When substitutional chlorine on the oxygen site in ZnC6H2O4N2·2H2O (No. 2) (2i, frac. coords. 0.44 0.29 0.13, atomic μ fixed by the host's decomposition phases) is calculated with r2SCAN+rVV10 with HSE06 band edges (remark: further charges may be stable), the E_f(q = +1, EF = E_VBM) is -1.30 eV.
We ran r²SCAN on a (001)-oriented surface of YTaO4 (yttrium tantalate) (No. 14) (outermost layer O, subsurface O and YTa) and found that its filled surface-state level above Ev is 0.18 eV and its isotropic surface stress f (tensile positive) is 0.7 N/m.
When substitutional boron on the aluminum site neighboring substitutional gallium on the aluminum site in wurtzite aluminum nitride is calculated with r²SCAN, the trap level Et − Ev (+1/0) is 0.05 eV.
We ran r2SCAN with HSE06 band edges on interstitial Ca in CaTe2O5 (P21/c) (in the growth that favours it most) and found that its E_f(q = +2, EF = E_VBM) is -1.78 eV and its E_f(q = 0, EF = E_VBM) is 5.24 eV.
We ran r²SCAN on the (001) surface of GdOCl (P4/nmm) (ending in Cl over Gd) and found that its atom-projected moment m of the Gd atoms closest to the surface is 6.86 Bohr magnetons.
When Ar migration by the interstitial mechanism in MoS2 (bulk 2H, charge 0) is calculated with HSE06 (remark: r2SCAN's barrier changed by -0.35 eV from the smaller supercell to the larger, so it may not be converged in the cell's size; r2SCAN's value in the smaller cell, where this and the later corrections are taken, differs from the larger cell's by 0.34 eV; this method missed its lab check), the migration barrier in the (0 0 1) plane is 1.42 eV.
When substitutional nitrogen on the oxygen site in CaBi2HfO6 (No. 146) (9b lattice site, (x, y, z) = (0.01, 0.42, 0.78), growth limit where this defect forms most easily) is calculated with r2SCAN with HSE06 band edges, the E_f(q = +3, EF = E_VBM) is 0.69 eV, the E_f(q = +2, EF = E_VBM) is 1.42 eV, the E_f(q = 0, EF = E_VBM) is 3.79 eV and the E_f(q = -1, EF = E_VBM) is 4.91 eV.
When RbTl2MoBr8 (No. 10) is calculated with r2SCAN+U+rVV10, the net magnetic moment μ is 0.00 Bohr magnetons per atom.